La36WMo5O72 [P-1] by r2SCAN meta-GGA => energy of formation -3.45 eV/atom
Hf2O [Pnnm] by r2SCAN meta-GGA => energy of formation -1.88 eV/atom
Th3Sn [Pm-3m] by r2SCAN meta-GGA => energy of formation -0.34 eV/atom
BaAu2SiSe4 [C2221] by r²SCAN+rVV10 => energy of formation -0.85 eV/atom
SbSe [Cmce] by r²SCAN+D4 => energy of formation -0.23 eV/atom
GaTeCl [Pnnm] by r²SCAN+rVV10 => energy of formation -0.88 eV/atom
BaCaSb3 [Pnna] by r²SCAN+rVV10 => energy of formation -0.93 eV/atom
YIrAl [Pnma] by r2SCAN meta-GGA => energy of formation -1.02 eV/atom